Simulation summary

At the Meep, on r²SCAN with the gap of HSE06 level, TaOsSb3 [P-4c2] shows a contrast of the reticle's dense line/space pattern of 91.5 % and a mask's best-focus shift between two pitches of 9.3 nm. According to r2SCAN, LaO6SbSn [No. 149] has a high-frequency dielectric constant ε_∞ (r2SCAN) of 3.69. According to PBE0, Ba2HfO4 [No. 139] has a bandgap calculated with the PBE0 hybrid functional of 5.58 eV. At the r2SCAN level, Bi2Cs4Mg [No. 61] shows a ρ_calc of 4.30 g/cm³, an energy above the convex hull of competing phases of 52 meV atom⁻¹ and a cohesive energy of 1.79 eV per atom. At the r²SCAN+U+rVV10 level, TlMnBr3 [Cmcm] shows an elastic shear modulus of 14 GPa and a Young's modulus (Y) of 37 GPa. According to r²SCAN+U, O7Ra2U2 [No. 63] has a net magnetic moment μ of 0.00 μB/atom. According to r2SCAN, a (113)-oriented HfIr2Sb2Zr surface [No. 115] has a surface energy γ of 1.92 J m⁻². According to r2SCAN, rock-salt ScSe (nonmagnetic calculation) has an E_f of -1.80 eV per atom. At the HSE06 with spin-orbit coupling level, AlCd3CuTe5 [No. 1] shows an offset of the lowest direct bandgap above the fundamental bandgap (HSE06 hybrid functional with spin–orbit interaction) of 0.00 eV and a HSE06 band gap reduction due to spin-orbit coupling of 0.23 eV. At the r2SCAN level, As4FeGa3 [No. 115] shows a maximum magnetic moment on an individual atom of 3.34 μ_B, a μ_0M of 0.00 T and a min(E_non-FM) − E_FM of -388 meV per magnetic atom. According to spin-polarised G0W0@r²SCAN, Al3CrO6 [R3] (start: r²SCAN) has an E(lowest empty d) − E_CBM (G0W0, r2SCAN starting point) of 0.00 eV. At the r²SCAN, at 0 K, by one route level, BiKO6Ti2 [No. 28] shows a P_s of 107.2 μC cm⁻².